First-principles data

| Formula | Space group | Case | Functional | Result |
|---|---|---|---|---|
| Nb₂Cr₃Ru | P6₃/mmc | - | r2SCAN | Nb-site Vzz -1.48 ×10²¹ V/m²; Nb quadrupolar asymmetry parameter ηQ 0.73; magnitude of the Nb quadrupole coupling constant 11.4 MHz; frequency of the uppermost Nb NQR line 1.82 MHz; Cr-site Vzz -2.07 ×10²¹ V/m²; Cr quadrupolar asymmetry parameter ηQ 0.78 |
| CuMoC2O4NH5 | P-1 | - | r2SCAN | ΔE to next VB (same spin) 0.00 eV |
| C12H8F3N3O | P-1 | - | r2SCAN+rVV10 | shortest H–N distance 1.02 angstrom; shortest C–H distance 1.08 angstrom; shortest C–O distance 1.22 angstrom; shortest C–N distance 1.33 angstrom; shortest C–F distance 1.34 angstrom; closest C–C contact distance 1.39 angstrom |
| Sr₂CuGa₃ | Fmmm | - | r2SCAN | bulk modulus K 47 GPa |
| LiYW2O8 | P2/c | - | HSE06 | calculated band gap 5.12 eV |
| Cs₂P₃ | Fmmm | - | r2SCAN+rVV10 | mean Bader basin volume V_Bader of Cs 39.6 Å³; mean Bader basin volume V_Bader of P 30.9 Å³ |
| Ta2Nb3In | P4/mmm | - | r2SCAN | unscreened Drude ħω_p 4.44 eV; minimum unscreened plasma energy over polarizations 3.38 eV; energy of the lowest plasmon mode 19.91 eV; localized surface plasmon resonance quality factor −ε1/ε2 at 633 nm 0.11; solar absorptance of an opaque sample 38 %; T_lum (film thickness 10 nm) 20 % |
| Ca₂AuGa₃ | Fmmm | - | r2SCAN | closest Ga–Ga contact distance 2.56 angstrom; shortest Au–Ga distance 2.60 angstrom; shortest Ca–Ga distance 3.16 angstrom; shortest Ca–Au distance 3.17 angstrom |
| Ti3GaB4 | Pmmm | - | r2SCAN | V/N 10.2 Å3/atom |
| Ca₃Au₂Ge₃ | Cmcm | - | r2SCAN | reflectance (λ = 450 nm) 49 %; reflectance (λ = 550 nm) 47 %; reflectance (λ = 633 nm) 43 %; reflectance (λ = 650 nm) 44 % |
| CsErZnSe3 | Cmcm | - | r2SCAN+rVV10 | electron effective mass m* 0.57 mₑ |
| Ag₃RhCl₈ | C222 | - | HSE06 | calculated band gap 0.00 eV |
| Sr2Pd5Sn4 | Fmmm | - | r2SCAN | electronic density of states N(EF) with SO coupling 0.57 per eV per atom |
| BaNiIrGa | R3m | 193Ir Mössbauer spectrum | r2SCAN | Ir IS vs. Ir metal 0.79 mm/s |
| UAu₂Sn | I4/mmm | - | r2SCAN | magnetic moment 0.00 μ_B/atom |
| Y₂MgPd₄Ge₃ | P4̄m2 | - | r2SCAN | mean Bader charge on yttrium atoms 1.79 e; mean Bader charge on magnesium atoms 1.55 e; mean Bader charge on palladium atoms -1.07 e; mean Bader charge on germanium atoms -0.28 e |
| CaNi₆B₄ | P3̄m1 | - | r2SCAN | mean Bader basin volume V_Bader of Ca 14.4 Å³; mean Bader basin volume V_Bader of Ni 13.4 Å³; mean Bader basin volume V_Bader of B 8.5 Å³ |
| ScAl | P4/mmm | - | r2SCAN | magnetic moment 0.00 μ_B/atom |
| Fe2Pd3 | Cmcm | - | r2SCAN | mean Bader charge on iron atoms 0.73 e; mean Bader charge on palladium atoms -0.49 e |
| C₉H₈MgN₂O₆ | Cc | - | r2SCAN+rVV10 shifted to the HSE06 gap | static index of refraction (electronic only) 1.75; high-frequency dielectric constant 3.07; refractive index n (λ = 589 nm) 1.80; birefringence Δn at long wavelengths 0.313; birefringence at a wavelength of 589 nm 0.368; Abbe number 21 |
| V5Mo7 | C2/m | - | r2SCAN | mean Bader charge on vanadium atoms 0.54 e; mean Bader charge on molybdenum atoms -0.39 e |
| Cu(PF₆)F | Imma | - | r2SCAN | modulus of elasticity in shear 12.4 GPa; modulus of elasticity 30.9 GPa; negative ratio of transverse to axial strain 0.25; density 3.24 g/cm^3; bulk modulus (K) 11.2 GPa; universal anisotropy index A^U 5.6 |
| Y2Pd4Zn5 | Fmmm | - | r2SCAN | real part of the dielectric constant at a wavelength of 633 nm -7.4; absorptive part ε2 of the complex permittivity for 633 nm light 14 |
| Nb₂Pd₂Pt | Immm | - | r2SCAN | magnitude of the Pd quadrupole coupling constant 61.0 MHz; frequency of the uppermost Pd NQR line 17.7 MHz |
| CoAlO₃ | R3̄ | - | r2SCAN+U shifted to the HSE06 gap | static index of refraction (electronic only) 2.14; high-frequency dielectric constant 4.60; refractive index n (λ = 589 nm) 2.22; birefringence Δn at long wavelengths 0.029; birefringence at a wavelength of 589 nm 0.037; Abbe number 22 |
| C₁₁H₁₅CuN₃O₅ | P1̄ | - | HSE06 | calculated band gap 3.41 eV |
| Y4InGa | P21/m | - | r2SCAN | density of states at the Fermi level 0.40 per eV per atom |
| Ba₈As₅At | I4̄ | - | r2SCAN+rVV10 | At 6p electron count per atom (filled states) 5.7; DOS-weighted average of E − E_VBM over occupied At 6p states -4.06 eV |
| Sc₄BiSb₂As | P2/m | - | r2SCAN | electronic density of states N(EF) with SO coupling 0.14 per eV per atom |
| RuIr₃Ga₄ | I4/mmm | - | r2SCAN | V/N 13.7 Å3/atom |
| MgCdGe2P4 | I-4 | - | r2SCAN shifted to the HSE06 gap | calculated blueshift of the absorption onset from the bandgap 0.14 eV; photon energy hν at the 10 per micron onset of direct absorption 2.75 eV; direct-transition absorption coefficient α(589 nm) 0.00 per μm; ideal solar cell efficiency for a 0.5 μm thick absorber with direct absorption only 16.0 % |
| Sr3Ni2Cu2As4 | P-3m1 | - | r2SCAN | V/N 21.0 Å3/atom |